r2SCAN ΔSCF on r2SCAN+rVV10 geometries run on TiO2(101) (anatase, clean surface), surface Ti atom (bonded to 5 O, and to O of the adsorbate; 0.7 Å below the adsorbate-free surface's top heavy atom) beside intact adsorbed H2O, adsorbed at a surface density of 0.86 × 10¹⁴ per cm² (remark: less sure for a transition metal in a compound) finished: Ti 2p3/2 CLS relative to the substrate component = 0.07 eV, Ti 2p3/2 CLS in the initial-state approximation, relative to the substrate peak = -0.14 eV, core-hole screening contribution to the Ti 2p3/2 BE shift relative to the substrate signal = 0.21 eV
PBEsol ΔSCF on r2SCAN+rVV10 geometries run on AlN(10-10) (clean surface), Hf atom (in C9H24HfN3; bonded to 3 N, and to 2 N of the surface) of reacted Hf(NEtMe)4 (split into C9H24HfN3 (on Al and N) and C3H8N (on Al)), adsorbed at a surface density of 0.59 × 10¹⁴ per cm² (remark: not checked against measurements; other products may be lower; less sure for a transition metal in a compound) finished: ΔBE(Hf 4f7/2) vs. Hf bonded to 4 N in Hf(NEtMe)4(g) = 1.10 eV